Simulation summary

formula; symmetry; case; theory; remark; result
otherwise clean Si(001)-2×1 with one Ge atom substituted at the nearest equivalent top-layer site that is not bonded to the site; -; reaction H* + H* → H2(g) (recombinative desorption) at the two atoms of one dimer (Si-H and Si-H), surface supercell of 2.36 nm²; transition-state theory on rev-vdW-DF2//r2SCAN+rVV10; r2SCAN+rVV10 missed its lab check on barriers; "log10 of the rate coefficient for crossing the barrier, in s⁻¹, at 400 °C -3.3; log10 of the rate coefficient for crossing the barrier, in s⁻¹, at 600 °C 0.6; log10 of the rate coefficient for crossing the barrier, in s⁻¹, at 800 °C 3.0; log10 of the rate coefficient for crossing the barrier, in s⁻¹, at 1000 °C 4.7"
hydroxyl-terminated wurtzite ZnO(0001) with bridging OH at a surface density of 5.6 nm⁻²; -; "surface Zn atom (bonded to 3 O, and to S of the adsorbate; 1.1 Å below the adsorbate-free surface's top heavy atom) beside reacted H2S (split into SH (on Zn) and H (on O)), θ = 0.92 nm⁻²"; HSE06 ΔSCF on r2SCAN+rVV10 geometries; "its lab check passed, but had no case like this; the slab has an unscreened polarization field; the slab's own field lowers the top's lines by roughly 0.2 eV against the substrate's; its calibration, in a metal, may not carry over; other products may be lower"; Zn 2p3/2 binding energy (referenced to the vacuum level of the adsorbate-free surface, calibrated to one measured line) 1024.51 eV
the gas-phase dissociative electron attachment e⁻ + ZnMe → Zn + CH3⁻; -; -; CCSD(T)//ωB97X-D3(BJ); not checked against measurements; minimum energy thermochemically required for the reaction at 0 K 0.61 eV
reaction H2* → 2 H* on Al-terminated RuAl(100) precovered with 7.4 Al per nm²; -; A = 1.07 nm²; rev-vdW-DF2; "this method missed its lab check on clean surfaces' barriers; a stray imaginary mode, so a lower structure may lie near"; Ea from the adsorbed reactant 0.77 eV
clean a-HfO2; -; "etch step *HfF + HF(g) → *HfF-F + H (on 1 O) (HF splitting its H-F bond; once the site has reacted with 1 HF), cell area 1.19 nm²"; ωB97M-V//r2SCAN+rVV10; "not checked against measurements; one patch of a glass that a learned potential made"; "energy of adsorption before the reaction step (negative if bound) -0.57 eV; E(product) − E(separated reactants) -0.53 eV"
SiCl4 adsorbate on a clean GaAs(110) substrate; -; adsorbed without dissociation, 0.74/nm²; RPA+rSE@PBEsol//r2SCAN+rVV10; "not checked against measurements; at best metastable, as a reacted form is lower in r2SCAN+rVV10"; energy of adsorption, negative when adsorption is favorable -0.47 eV
Al2O3 on In0.5Ga0.5As(001) (cation-term.); -; "O atom (bonded to 2 Al at 1.73 to 1.82 Å with an angle of 134°; 2.7 Å into the amorphous Al2O3 from the interface) in a stack"; HSE06; "one small model of the interface; the alloy is an ordered stand-in"; ground-state intrinsic atomic orbital charge q_IAO of O -0.93 e
bare Cu(111); -; "reaction Hf(NO3)4 → HfN4O12* (with its ring open) at a full inhibitor layer of acetic acid (bound by AcOH → C2H3O2* + ½ H2; 6.7 per nm²), 1.48 nm² cell, gas at 10 Pa"; transition-state theory on r2SCAN+rVV10; "not checked against measurements; an unconfirmed saddle; the inhibitors move aside, over an unknown barrier; with estimated vibrations"; "Arrhenius activation energy for reaction from the adsorbed state (250 °C) 0.65 eV; log₁₀ of the Arrhenius prefactor for the surface reaction starting from the adsorbed state, in s⁻¹, at 250 °C 13.0; log10 of the rate constant from the adsorbed state in s⁻¹ at 250 °C 6.7; log10 of the rate constant of the reverse reaction in s⁻¹ at 250 °C 0.5; log10 of the site-normalized forward reaction rate in s⁻¹ at 250 °C, treating the reaction as irreversible -1.9"
wurtzite GaN; P63mc; Fe on Ga's site next to a vacancy of N, charge +1, spin 5/2, about Cs symmetry, nucleus: Fe with 3 N at 1.93 to 1.94 Å, part of the defect and with the most spin; HSE06; "transition-metal guests' couplings missed their lab check; the orbital term is left out, and may be large"; "⁵⁷Fe hyperfine principal value of smallest magnitude -10.5 MHz; ⁵⁷Fe hyperfine principal value of intermediate magnitude -10.6 MHz; principal ⁵⁷Fe hyperfine coupling constant of largest magnitude -13.1 MHz; core-electron contribution to the iron-57 contact hyperfine constant -26.8 MHz"
the reaction RuCl4* + Si* → RuCl3* + SiCl* on Ru(0001); -; -; RPBE//rev-vdW-DF2; this method puts whole depositions too far uphill; reaction energy with each species adsorbed separately -0.18 eV
Mg and Ge co-doped wurtzite GaN (4.17% and 4.17% of cation sites, respectively); -; fully relaxed, single Ga44Mg2Ge2N48 SQS, single domain; r2SCAN+rVV10; not checked against measurements; "piezoelectric stress constant e33 0.81 C/m²; piezoelectric stress constant e31 -0.44 C/m²; piezoelectric stress constant e15 -0.32 C/m²; e31,eff of a substrate-clamped thin film -0.65 C/m²"
W(CO)4(PH3)⁻ formation from gaseous W(CO)5(PH3) by electron-induced dipolar dissociation with loss of CO⁺; -; -; B2GP-PLYP-D3(BJ)//ωB97X-D3(BJ); not checked against measurements; minimum energy thermochemically required for the reaction at 0 K 14.37 eV